DFT results

Calculations on orthorhombic Ba3SrAu2O (space group Cmmm, orthorhombic) with vdW-DF3-opt2 (remark: doubtful: it includes the strain energy of another functional's geometry) yield an energy relative to the Immm order of 59.28 meV/atom. With r2SCAN, we obtain for orthorhombic VW3O8 (space group Pmmm, orthorhombic) (remark: doubtful: the cells may be in different spin or electronic states, so their differences needn't come from the stated change) an energy relative to the Immm order of 57.33 meV/atom.